When the (100) surface of Co3Ni8 (space group C2/m) (11.3 Å film) is calculated with GGA-PBEsol, the surface energy is 2.85 J/m^2.
We ran GGA-PBEsol on a (100)-oriented WRu<sub>3</sub> surface (space group I4/mmm, No. 139) (7.6 Å film) and found that its surface energy is 3.44 J/m^2.
We ran DFT-LDA on the (11-20) surface of CoNiSn4 (space group R-3m) (4.3 Å film) (remark: doubtful: it includes the strain energy of another functional's geometry) and found that its surface energy is 1.05 J/m^2.
When a (001)-oriented Ca<sub>8</sub>PN<sub>4</sub> surface (space group F-43m, No. 216) (15.7 Å film) is calculated with r²SCAN (remark: doubtful: it includes the strain energy of another functional's geometry), the surface energy is 0.48 J/m^2.